Computed values

Formula & System & Theory & Remark & Result \\
\hline
Pca2_1 Hf$_{0.5}$Zr$_{0.5}$O$_2$ (011) slab in vacuum (8 cation layers) & c is the polar axis, cation planes alternate between Hf and Zr, in-plane strain -1.5% (biaxial), nothing adsorbed & r²SCAN+rVV10 & not checked against measurements; includes the effect of the field from its faces' net charge; it may have no barrier to the lower form; only metastable & slab excess energy over the equally strained bulk, divided by the combined area of both faces 2.101 J m⁻²; total energy minus that of the strain-free bulk P21/c structure 653.4 meV per cation; excess energy over the most stable geometry identified for the same slab 131 meV per cation \\
Pca2_1 ZrO$_2$ (100) slab in vacuum (6 cation layers) & unpassivated film, lattice optimized in the film plane, pre-relaxation areas, c is the polar axis & PBEsol on r²SCAN+rVV10 geometries & not checked against measurements; the film left that phase as it relaxed, and what it became depends on the search & slab energy in excess of the bulk crystal divided by the total area of both surfaces 0.905 J m⁻²; E$_{rel}$ (reference: bulk monoclinic P21/c) 294.6 meV per cation \\